DFT results

Ag1 Ca1 S4 Ta1 (Cmcm, orthorhombic) by r2SCAN+rVV10 shifted to the HSE06 gap → refractive index along the a axis at 589 nm 2.46, refractive index along the b axis at 589 nm 2.49, refractive index at 589 nm for light polarized along c 2.69
Y2CoZn (Amm2) by r²SCAN → D(E_F) 0.65 per eV per atom
Be1 Hg1 S2 (P-4m2, tetragonal) by r²SCAN → energy offset between the first and second valence bands 0.00 eV
Ba2Cu2CoO2S2 (I4/mmm) by r²SCAN → hole effective mass m_h* in the (001) plane 1.0 m_0, hole effective mass along c 26 m_0
Cr1 In1 O6 W1 (P-31c, trigonal) by r2SCAN+U → B/G 2.15, speed of longitudinal sound waves 6.40 km/s, sound velocity v_T (shear mode) 3.43 km/s, v_m 3.83 km/s, Debye temperature 507 K, κ_L,min 1.5 W/m·K
K3Ni2F7 (I4/mmm) by r2SCAN+U → effective mass of conduction electrons within the a–b plane 2.9 m_0
LiTlHPO3 (C2) by r2SCAN+rVV10 → elastic stiffness constant C46 -2.4 GPa
Cs3AlF6 (tricesium hexafluoroaluminate) (R-3, rhombohedral) by r²SCAN → r2SCAN gap without SOC 7.38 eV